First-principles data

[PBEsol] R8 Si (R-3), -0.5% biaxial strain in the (0001) plane: energy relative to the unstrained cell = 0.566 meV/atom, mean in-plane stress, positive in tension = -0.996 GPa
[LDA] CsGaS2-mC16 (C2/c), +2.4% biaxial strain in the (001) plane (remark: doubtful: it includes the strain energy of another functional's geometry): energy relative to the unstrained cell = 14.66 meV/atom
[SevenNet-0+D3(BJ) (machine-learned potential)] InGaY2N4 (P-42m), -1.5% biaxial strain in the (100) plane: energy relative to the unstrained cell = 2.543 meV/atom, mean in-plane stress, positive in tension = -1.738 GPa
[PET-OMAD-S (machine-learned potential)] Sb2S3, sheet, +1.6% uniaxial strain along a shortest lattice vector, other dimensions held: energy relative to the unstrained cell = 1.207 meV/atom, uniaxial stress, positive in tension = 0.903 N/m
[PET-OMAD-S (machine-learned potential)] SiC (P3m1), +1.5% biaxial strain in the (10-10) plane: energy relative to the unstrained cell = 7.261 meV/atom, mean in-plane stress, positive in tension = 7.388 GPa
[MACE-MPA-0 (machine-learned potential)] La4MnFe3Si4 (P-4m2), +4.5% biaxial strain in the (110) plane: energy relative to the unstrained cell = 24.73 meV/atom, mean in-plane stress, positive in tension = 4.031 GPa
[rigid-ion Morse (force field)] anatase-type ZrO2, +1% biaxial strain in the (001) plane: energy relative to the unstrained cell = 4.219 meV/atom, mean in-plane stress, positive in tension = 4.696 GPa
[PET-MAD-S 1.6 (machine-learned potential)] ordered InP0.4As0.6 (Imm2), +2% biaxial strain in the (010) plane: energy relative to the unstrained cell = 7.448 meV/atom, mean in-plane stress, positive in tension = 2.165 GPa
[PET-OMat-S (machine-learned potential)] AlTaO4 (Pbcn), -1% biaxial strain in the (100) plane: energy relative to the unstrained cell = 2.471 meV/atom, mean in-plane stress, positive in tension = -3.961 GPa
[PET-OMat-S (machine-learned potential)] ordered Ge2.5Si0.5N4 (R-3m), -1.6% biaxial strain in the (0001) plane: energy relative to the unstrained cell = 9.743 meV/atom, mean in-plane stress, positive in tension = -10.39 GPa
[PET-OMat-S (machine-learned potential)] In2Al5As5Sb2 (R3m), +1% biaxial strain in the (0001) plane: energy relative to the unstrained cell = 1.971 meV/atom, mean in-plane stress, positive in tension = 1.145 GPa
[Stillinger-Weber (force field)] MoW3S2Se6, atomically thin sheet, +2% biaxial strain in its plane: energy relative to the unstrained cell = 10.86 meV/atom, mean in-plane stress, positive in tension = 2.724 N/m